the reaction AlH(hfac)* → Al(hfac)* + H* on Ru(0001), hfac: hexafluoroacetylacetonate | optB88-vdW//rev-vdW-DF2 (remark: the same calculation in rev-vdW-DF2 missed its lab check) | E$_{a}$ from the adsorbed reactant: 0.07 eV
dissociation of adsorbed IrH into Ir and H adatoms on Si-terminated IrSi(011) (lattice constants b < a < c) | RPBE//rev-vdW-DF2 | E$_{a}$ from the adsorbed reactant: 0.73 eV
loss of one Cl atom from adsorbed BHCl to the Rh(111) surface, leaving BH* and Cl* | optB88-vdW//rev-vdW-DF2 (remark: the same calculation in rev-vdW-DF2 missed its lab check) | E$_{a}$ from the adsorbed reactant: 0.13 eV
loss of one H atom from adsorbed CCHCHCHCHCC to the Mo(110) surface, leaving CCHCHCCHCC* and H* | r2SCAN+rVV10//rev-vdW-DF2 (remark: the same calculation in rev-vdW-DF2 missed its lab check) | E$_{a}$ from the adsorbed reactant: 0.61 eV
the reaction AlClF2* → AlF2* + Cl* on Al/Co-terminated CoAl(110) | optB88-vdW//rev-vdW-DF2 (remark: the same calculation in rev-vdW-DF2 missed its lab check) | E$_{a}$ from the adsorbed reactant: 0.11 eV | apparent activation barrier, referenced to the gas-phase reactant: -1.91 eV
reaction Ir(C2H4)2(acac)* → Ir(CH3C(O)CC(CH3)O)(C2H4)2* + H* on Ir(111), acac: acetylacetonate | r2SCAN+rVV10//rev-vdW-DF2 (remark: the same calculation in rev-vdW-DF2 missed its lab check; it probably has a faster way to split) | E$_{a}$ from the adsorbed reactant: 0.67 eV | apparent activation barrier, referenced to the gas-phase reactant: -2.38 eV